DFT results

| formula | space group | system | method | remark | change in net magnetic moment per vacancy [μ_B] |
|---|---|---|---|---|---|
| tetragonal Y3Si6N11 | P4bm | neutral vacant N site (Va_N) | r2SCAN meta-GGA | - | 1 |
| tetragonal Ho5InTe4 | I4/m | neutral vacant Te site (Va_Te) | r2SCAN+rVV10 | 4f moments left out | 0.00 |
| rhombohedral CsDySe2 | R-3m | neutral vacant Se site (Va_Se) | r2SCAN meta-GGA | 4f moments left out | 0.96 |
| orthorhombic Sr2AgO3 | Immm | neutral vacant Sr site (Va_Sr) | r2SCAN meta-GGA | - | 0.00 |
| ZnGaPS | P3m1 | neutral Ga vacancy | r2SCAN meta-GGA | - | 1.65 |
| monoclinic Ag2Zn2TeO6 | C2/m | neutral vacant O site (Va_O) | r2SCAN meta-GGA | - | 0.00 |
| orthorhombic NaScHfO4 | Pmc21 | neutral vacant O site (Va_O) | r2SCAN meta-GGA | - | 0.00 |
| Ag4SiO4 | P42/n | neutral Si vacancy | r2SCAN meta-GGA | - | 0.00 |
| rhombohedral NaBiTe2 | R-3m | neutral vacant Te site (Va_Te) | r2SCAN+rVV10 | - | 0.00 |
| Cu2ZnSiTe2Se2 | C2 | neutral Zn vacancy | r2SCAN+rVV10 | - | 0.00 |
| monoclinic ordered Ga0.125Al0.875N | Cm | neutral vacant N site (Va_N) | r2SCAN meta-GGA | - | 1 |
| InGeSe3 | P-31m | neutral Se vacancy | HSE06+D3 | - | 0.00 |